Task: estimate the DFT (r2SCAN) result for an In atom (bonded to 5 O at 2.04 to 2.14 Å) in amorphous InGaZnO_x (In/Ga/Zn molar ratio 2/3/1) (melt-quench model no. 4, without defects) (remark: such values missed their lab check, which had only other elements; a learned potential made the glass).
Answer: QCC C_Q for In-115 179 MHz and quadrupolar asymmetry parameter ηQ 0.71

Q: What does HSE06 on r2SCAN geometries give for an In atom (bonded to 5 O; 3.38 Å from the defect) at interstitial H (charge +1; as a hydroxyl; nearest metals Ga at 2.5 Å, In at 2.7 Å, In at 2.8 Å, Ga at 3.1 Å and In at 3.1 Å) in amorphous In-Ga oxide (In:Ga = 2:1) (remark: such values missed their lab check, which had only other elements; a learned potential made the glass; includes a lasting rearrangement of the glass)?
A: The QCC C_Q for In-115 is 83 MHz.